DFT results

S-doped Σ7 (321)[-111] symmetric tilt grain boundary in fcc Ir (one solute atom per 0.83 nm²) was studied in PBEsol (remark: only its sign in r2SCAN was checked against measurements), where its Rice-Wang change in work of separation per solute atom, solute left in its as-cleaved position (negative if embrittling) equals -1.62 eV.
A carbon interstitial defect in ferroelectric orthorhombic hafnium(IV) oxide (in the lowest form on its migration path) was studied in r2SCAN (remark: a rival form or path lies close; not checked against measurements), where its V_rel (q = -2, EF = VBM) equals 9.7 Å^3 and its relaxation volume of the defect with charge -2, electron chemical potential at the CBM equals 6.2 Å^3.
Within transition-state theory on ωB97M-V//r²SCAN+rVV10, the reaction Ge-H* + BCl3 → Ge-Cl* + BHCl2 on Si0.5Ge0.5(100)-(2×1), with one H on each dimer atom (1.22 nm² cell, gas at 10 Pa) (remark: r2SCAN+rVV10 missed its lab check on sticking probabilities; one random arrangement of the alloy) is found to have an Arrhenius Ea of the reaction from the adsorbed state at 250 °C of 0.62 eV, a log10(k/s⁻¹) from the adsorbed state at 250 °C of 5.7, a lg(k_rev/s⁻¹), T = 250 °C of 6.1 and a log10 γ (γ = reaction probability per collision) at 250 °C of -7.3.
Within r²SCAN ΔSCF, an O atom (of a hydroxyl; neighbours Ga at 1.95 Å (which has 5 O), In at 2.14 Å (6 O); H at 0.982 Å; 0.98 Å from the defect) at interstitial H (charge +1; as a hydroxyl; nearest metals Ga at 2.3 Å, Ga at 2.7 Å, In at 2.8 Å, Zn at 2.9 Å and In at 3.0 Å) in a-InGaZnO4 (cooling rate 3 K/ps) (remark: a learned potential made the glass; includes a lasting rearrangement of the glass; without the cell's charged background, about 0.2 eV higher per unit of positive charge) is found to have an EB(O 1s) − ⟨EB(O 1s, defect-free film)⟩ of 0.87 eV.
Within r²SCAN+rVV10, lanthanum- and antimony-doped TiO2 anatase (1 La and 1 Sb in place of titanium in 8 formula units) (lowest arrangement found, stress-free) (remark: this method missed its lab check; the rutile cell is partly reconstructed; functionals give different forms of the rutile cell; these methods wrongly put other TiO2 phases below rutile) is found to have an energy difference ΔE relative to the rutile structure of -9.9 meV per formula unit.
the second transition state in the aqueous cleavage of the Ge-O bond of GeF3-OGe(OH)3 (a cluster model of GeO2) by HF2⁻ (3 further explicit waters, etchant at 1 mol/L, associative path; at this point: Ge-O forms) was studied in ωB97M-V/SMD//B3LYP-D4, where its Wiberg bond order (WBO) of the germanium–oxygen bond to the leaving group equals 0.69, its q_IAO(central Ge) equals 1.90 e, its IAO charge q(O) of the leaving atom equals -0.92 e and its Wiberg index of the developing Ge···O bond equals 0.04.
Within ωB97M-V/SMD//B3LYP-D4, the breaking of the Ge-H bond by aqueous OH⁻ in germanium modeled as the cluster Ge(GeH3)2(OH)-H (3 further explicit waters, etchant at 1 mol/L, associative path) (remark: this method missed its lab check; rough, as its top isn't a saddle; ωB97M-V's barriers for Ge and SiGe are far above those from measured etch rates) is found to have a gas-phase electronic term ΔE‡_gas of the Gibbs energy of activation at 25 °C of -11.5 kJ mol⁻¹, a contribution of implicit solvation to the free energy of activation at 25 °C of 48.1 kJ mol⁻¹, a ΔZPE term of the free-energy barrier ΔG‡ at 25 °C of 4.2 kJ mol⁻¹, a thermal enthalpy term ΔH‡_therm of the Gibbs energy of activation at 25 °C of -2.9 kJ mol⁻¹ and a -TΔS term in the Gibbs free energy barrier at 25 °C of 60.5 kJ mol⁻¹.
MoF6 adsorbed on a full inhibitor layer of aniline (bound by aniline → C6H6N* + ½ H2; 4.5 per nm²) on clean TiN(100) surface (1.78 nm² cell) was studied in transition-state theory on rev-vdW-DF2//r²SCAN+rVV10 (remark: not checked against measurements; it binds more strongly between the inhibitors; the adsorbed precursor is ionized, so this holds only at about one per cell; with estimated vibrations), where its Arrhenius E_des for intact molecular desorption at 400 °C equals 0.76 eV, its 250 °C rate constant for desorption as the intact molecule, as log10(k/s⁻¹) equals 8.0, its 400 °C rate constant for desorption as the intact molecule, as log10(k/s⁻¹) equals 9.7 and its 550 °C rate constant for desorption as the intact molecule, as log10(k/s⁻¹) equals 10.7.